First-principles data

When a (110)-oriented orthorhombic silicon diselenide surface is calculated with r2SCAN+rVV10, the surface energy is 0.12 J/m2.
When a (0001)-oriented MnPtAl surface [P6₃/mmc] is calculated with r2SCAN, the surface energy is 1.45 J/m2.
We ran r2SCAN on a (001)-oriented ZrCr₂ surface [Cmcm] and found that its surface energy is 2.19 J/m2.
We ran r2SCAN+rVV10 on a (110)-oriented In₂GeTe surface [I4̄2d] and found that its surface energy is 0.56 J/m2.